1. substitutional Sn at a lattice site 0.8 Å below the stepped Ru(10-15) surface: BEEF-vdW on rescaled rev-vdW-DF2 geometries (remark: the same calculation in rev-vdW-DF2 missed its lab check on pure metals) substitution energy referenced to solid α-Sn and solid Ru -1.38 eV, segregation energy E_seg with respect to the same type of site at a depth of 3.9 Å (negative if this site is favoured) -1.98 eV
2. c-[C(CHC)CCCHCH]* → CCHCHC(C)CHC* on Rh(211): rev-vdW-DF2 (remark: not checked against measurements) reaction energy with each species adsorbed separately -0.38 eV
3. the reaction Ti(N(CH3)2)Cp(NH)* → TiCp(NH)* + N(CH3)2* on N/Ti-terminated TiN(100): optB88-vdW//rev-vdW-DF2 (remark: the same calculation in rev-vdW-DF2 missed its lab check) reaction barrier measured from the adsorbed reactant 1.77 eV
4. a-Al2O3 slab with 7.2 surface OH per nm², reaction O-H* + MoCl5 → O-MoCl4* + HCl at a full inhibitor layer of iodoethane (bound by EtI + H* → C2H5* + HI; 4.5 per nm²), less one molecule per cell,, 1.11 nm² surface unit cell: HSE06-D3(BJ)//r2SCAN+rVV10 (remark: not checked against measurements; one patch of a glass that a learned potential made; the slab has a lower form) saddle-point energy relative to the isolated reactants -0.19 eV, ΔE‡ (from the adsorbed state) 0.65 eV, change in transition-state energy on inhibition, inhibited minus uninhibited, most favourable site on each surface 1.26 eV, ΔE, separated reactants → adsorbed products -1.24 eV, reaction energy including product desorption, relative to the separated reactants -0.99 eV
5. extra aluminum atom in sp² amorphous BN, q = +3, ensemble mean over amorphous models, lowest-energy site in each: DFT (r2SCAN) (remark: this method missed its lab check; the glass is a bond-switching model) shortest interatomic distance from Al 1.82 Å
6. gaseous SiCl2(NH3): PBE0-D3(BJ) molecular dipole moment 5.53 D, energy of the highest occupied molecular orbital -6.47 eV, calculated HOMO–LUMO gap 5.40 eV, ZPE 111.3 kJ/mol, S⦵(298 K) 335 J/(mol K), harmonic wavenumber of the strongest infrared band 1262 cm-1
7. gas-phase reaction PdF2 → PdF + F: ωB97M(2)//PBE0-D3(BJ) (remark: not checked against measurements; spin-orbit coupling is treated only roughly; a ground state's spin is unsure) reaction enthalpy for bond cleavage at 298 K 291.0 kJ/mol
8. coincidence interface of B20 CoSi(001) with TiN(001), 4:9 lattice match, 0° rotation, strains of -2.4% and -2.4% in TiN: r2SCAN+rVV10 (remark: not checked against measurements; an idealized interface; the interface was relaxed in a higher electronic state) work of separation for cleavage within the CoSi, with its interfacial layer left attached 3.48 J/m²